Simulation summary

## SiO2(101) (α-cristobalite, single SiOH: 4.9 nm⁻²), V atom (in C4H13N2OV; bonded to 2 N and O, and to O of the surface) of the adsorbed product of the step O-V(NMe2)3* + H2O → O-V(NMe2)2(OH)* + HNMe2 (earlier: V(NMe2)4 binds at O-H and loses NMe2 as HNMe2), surface coverage 0.61 nm⁻²
r2SCAN ΔSCF on r2SCAN+rVV10 geometries results
remark: its lab check passed, but had no case like this; its calibration, in a metal, may not carry over; the product may have lower forms; less sure, as electrons probably drifted into a level that the hole pulls down; about the mean of a spin-split line; less sure for a transition metal in a compound
V 2p3/2 core-level binding energy (CLBE, from the surface's pre-adsorption vacuum level, aligned to one measured peak): 520.81 eV